| Crystal | Symmetry | Case | Theory | Remark | Average electron effective mass [m0] |
|---|---|---|---|---|---|
| magnesium gallium selenide | No. 111 | - | MS-B86bl | - | 0.18 |
| potassium thallium oxide (KTlO) | No. 12 | +1.6% [100] uniaxial strain, lateral dimensions fixed | N12 | - | 0.42 |
| LaSn2TaO6 | R-3 | - | PBEsol | - | 0.47 |
| Rb3K2LiP2 | R-3m | - | HSE06 | - | 0.20 |
| cotunnite (PbCl2) | Pnma | +2.25% shear strain between [010] and [100] | LDA | - | 0.94 |
| ordered W0.25Mo0.75Se2 | No. 187 | biaxial ε_∥ = -3%, (0001) plane | r2SCAN | - | 0.46 |
| SnC2N2S2 | P-1 | - | rev-vdW-DF2 | - | 1.37 |
| carbon dioxide | No. 15 | under 1.5 GPa pressure | LDA | - | 0.71 |
| lead bismuth zirconium oxide (PbBi2ZrO6) | No. 146 | - | r2SCAN | - | 0.84 |
| ordered AgInS1.5Te0.5 | No. 5 | - | AM05 | - | 0.07 |
| C6H4BrNO | P21/c | - | LDA | doubtful | 7.40 |
| LiAgSO4 | No. 82 | - | r2SCAN | - | 0.59 |